DFT results

tetragonal germanium monoarsenide, (101) surface, slab: large | RPBE | adsorption energy of COOH by RPBE: -0.33 eV | adsorption energy of HCOO by RPBE: -0.84 eV | adsorption energy of COOH less that of HCOO by RPBE: 0.51 eV
Ni$_4$AgBi$_5$ in Cmcm, (100) surface, slab: large | RPBE (remark: relaxed again to a volume 8% larger than its try's) | adsorption energy of COOH by RPBE: -0.39 eV | adsorption energy of HCOO by RPBE: -0.93 eV | adsorption energy of COOH less that of HCOO by RPBE: 0.55 eV